Simulation summary

Mn substituting for Ru at the Σ3 (111)[1-10] symmetric tilt grain boundary in CsCl-type RuAl, one solute atom per 0.62 nm² by r²SCAN (remark: not checked against measurements) -> segregation energy from a substitutional site in bulk RuAl (negative if bound) (most stable site) -0.05 eV